According to HSE06 hybrid DFT, Zn2MnTe3 [Cmc21] has a calculated band gap of 2.63 eV.